crystal  case  method  remark  shortest bond from adsorbate S to surface W [Å]
EtSH adsorbed on W(110), with half a layer of O in threefold hollows (2×1)  0.88 intact molecules per nm²  rev-vdW-DF2  at best metastable, as a reacted form is lower in r2SCAN+rVV10  2.44